## initially bare 4H-SiC(11-20) after adsorption of 1.9 Br per nm², removal of one surface atom as SiBr(g), simulation cell with a 1.07 nm² cross-section parallel to the surface
r2SCAN+rVV10 results
remark: not checked against measurements; an upper bound
ΔE_rem (minimum over sites found, any ligands supplied by the surface): 8.99 eV

## Ge(111)-Cl surface with 9.6 nm⁻² of additional adsorbed Cl on top of one Cl per top Ge atom, removal of one surface atom as GeCl4(g), simulation cell with a 1.25 nm² cross-section parallel to the surface
HSE06//r2SCAN+rVV10 results
remark: not checked against measurements; a rebuilt layer, which a real surface needn't reach; an upper bound
ΔE_rem (minimum over sites found, any ligands supplied by the surface): 1.32 eV

## tetragonal SrTiO3(001), SrO-ended, hydroxylated and restructured, bearing OH bridged between two Sr as well as lattice OH, with 5.0 HCl nm⁻² adsorbed, removal of one surface atom as H2O(g), simulation cell with a 1.21 nm² cross-section parallel to the surface
r2SCAN+rVV10 results
remark: not checked against measurements; a rebuilt layer, which a real surface needn't reach; an upper bound
ΔE_rem (minimum over sites found, any ligands supplied by the surface): 0.80 eV